{"compound": "AgGaSeTe", "space_group": "I212121", "system": "As substituting for Te, 1 in 8", "method": "r2SCAN+D3(BJ)-ATM", "substitution energy [eV]": 1.07}
{"compound": "Hf2Zr2S5Te3", "space_group": "Pm", "system": "sheet, 2 layers", "method": "r2SCAN+D3(BJ)-ATM", "theoretical electronic band gap [eV]": 0.00}
{"compound": "Fe4Pd2Pt3", "space_group": "No. 42", "method": "r²SCAN", "volume per atom [A^3/atom]": 14.1}
{"compound": "MgCoCrS4", "space_group": "No. 74", "system": "Cr-site Nb, 1-in-4 replacement", "method": "SevenNet-l3i5 (machine-learned potential)", "substitution energy [eV]": 0.00}
{"compound": "Sr2AuN (11-20)", "space_group": "No. 166", "system": "5.7 Å thick film", "method": "r²SCAN", "remark": "doubtful", "workfunction [eV]": 2.71}
{"compound": "ScGe2TaO8", "space_group": "I-4m2", "system": "S substituting for O (site 1 of 2), 1 in 32", "method": "SOGGA", "theoretical largest Eg near the Fermi energy [eV]": 3.008, "theoretical E_gap (HOMO-LUMO) [eV]": 3.008}
{"compound": "Cd3Hg9S10Se2", "space_group": "No. 6", "method": "HSE", "remark": "doubtful: it includes the strain energy of another functional's geometry", "formation energy referenced to the R3m phases of Cd6S5Se and Hg6S5Se [meV atom⁻¹]": -0.679}
{"compound": "Ga7P4Sb3", "space_group": "No. 8", "system": "neutral Sb on the P site (site 3 of 4), 42-atom cell, chemical potentials of the pure elements", "method": "r2SCAN+rVV10", "remark": "doubtful: it includes the strain energy of another functional's geometry", "defect formation enthalpy ΔHf [eV]": 0.42}